First-principles data

zinc-blende SiC, interstitial N atom, charge state +1, 2 unpaired electrons | PBEsol (remark: from a small supercell, whose images affect the defect strongly) | on-site force constant of N (softest direction) 6.8 eV/Å² | on-site force constant of N (intermediate direction) 28.7 eV/Å² | on-site force constant of N (stiffest direction) 50.9 eV/Å²